- B20 rhodium germanide (P2_13, cubic), V_Ge×, cell size N_atoms = 32: r2SCAN average outward displacement of the defect's nearest neighbors -0.063 Å, largest host-atom relaxation distance 0.249 Å
- Bi1 Sb1 Sn1 Te4 (R3m, rhombohedral), Te_Bi×, cell size N_atoms = 28: rev-vdW-DF2 average outward displacement of the defect's nearest neighbors -0.018 Å, largest host-atom relaxation distance 0.121 Å
- GeSiN2O (Cm), neutral Ge vacancy, 30-atom cell: PBEsol average outward displacement of the defect's nearest neighbors -0.098 Å, largest host-atom relaxation distance 0.508 Å
- FeCuIr4Se8 (F-43m), neutral Fe-on-Ir antisite, 28-atom cell: PBE (remark: not the ground state) average outward displacement of the defect's nearest neighbors -0.049 Å, largest host-atom relaxation distance 0.086 Å
- N2 Ta1 W1 (Pmm2, orthorhombic), Ta_W×, cell size N_atoms = 32: r2SCAN average outward displacement of the defect's nearest neighbors 0.001 Å, largest host-atom relaxation distance 0.018 Å
- ordered MgSn0.5Si0.5N2 (I-4, tetragonal), Mg_Sn×, cell size N_atoms = 32: PBEsol average outward displacement of the defect's nearest neighbors 0.022 Å, largest host-atom relaxation distance 0.053 Å
- Hf2 N3 Ti1 (I4/mmm, tetragonal), V_N× (next to 5 Hf and 1 Ti), cell size N_atoms = 30: PBEsol average outward displacement of the defect's nearest neighbors 0.042 Å, largest host-atom relaxation distance 0.072 Å
- BaMn2As2 (barium manganese arsenide) (I4/mmm, tetragonal), V_Mn×, cell size N_atoms = 25: PBEsol average outward displacement of the defect's nearest neighbors -0.091 Å, largest host-atom relaxation distance 0.113 Å
- Li1 Na2 O6 Rh3 (C2/m, monoclinic), Rh_Na×, cell size N_atoms = 36: r2SCAN average outward displacement of the defect's nearest neighbors -0.013 Å, largest host-atom relaxation distance 0.101 Å
- ordered K0.5Li0.5TaO3 (R3, rhombohedral), V_O× (3-fold site), cell size N_atoms = 30: PBEsol average outward displacement of the defect's nearest neighbors 0.069 Å, largest host-atom relaxation distance 0.846 Å
- Ba1 C1 Pd2 Te1 (Pmm2, orthorhombic), V_Te×, cell size N_atoms = 30: PBEsol average outward displacement of the defect's nearest neighbors -0.028 Å, largest host-atom relaxation distance 0.314 Å
- Si6Ge3CSn2 (P1), neutral C-on-Si antisite (site 5 of 6), 36-atom cell: PBEsol (remark: doubtful: the result may have an error that comes from the set-up or the analysis) average outward displacement of the defect's nearest neighbors -0.388 Å